Calculated properties

Calculations on Ga₂AlInPAs₃ (Pm, monoclinic) (m/n superlattice, m = 3, n = 3) with HSE06 yield a mean distance from Al to its 4 nearest neighbours of 2.449 Å and a mean distance from In to its 4 nearest neighbours of 2.582 Å.